Simulation summary

crystal; symmetry; case; theory; result
CuNi2Co3; P4/mmm; -; WC; "DOS within ~0.2 eV of EF 1.078 states/eV per atom; spin polarization P close to the Fermi level -71.37 %; maximum atom-resolved spin moment 1.716 Bohr magnetons"
cubic vanadium carbide; -; -; rVV10; "DOS within ~0.2 eV of EF 0.593 states/eV per atom; mean Fermi speed 4.491 10⁵ m/s"
HfTaIn4; P4/mmm; -1% biaxial strain in the (001) plane; HISS+SOC; "DOS within ~0.2 eV of EF 0.338 states/eV per atom; E_strained − E_unstrained 2.868 meV atom⁻¹; mean in-plane stress (negative in compression) -2.175 GPa"
orthorhombic CoSi (cobalt monosilicide); Pnma; -2.4% biaxial strain in the (001) plane; optB88-vdW; "DOS within ~0.2 eV of EF 0.507 states/eV per atom; E_strained − E_unstrained 13.58 meV atom⁻¹; mean in-plane stress (negative in compression) -8.204 GPa"
orthorhombic TiCoCuAl; Pmm2; -; WC; "DOS within ~0.2 eV of EF 0.742 states/eV per atom; mean Fermi speed 3.174 10⁵ m/s"
monoclinic W₂Nb₂Si₃Ge; Pm; -; DFT-PBEsol; "DOS within ~0.2 eV of EF 0.479 states/eV per atom; G_Hill 56.27 GPa; Young's modulus E in the Hill approximation 153.9 GPa; Hill-averaged Poisson ratio 0.367; isotropic aggregate VP 5.293 km s⁻¹; transverse sound velocity vt of the polycrystalline aggregate 2.424 km s⁻¹"
tetragonal TaGaAs; P4/nmm; -; hybrid DFT (HSE06); DOS within ~0.2 eV of EF 0.312 states/eV per atom
LaYBi2; R-3m; +1% biaxial strain in the (10-10) plane, other dimensions held; rev-vdW-DF2; DOS within ~0.2 eV of EF 0.149 states/eV per atom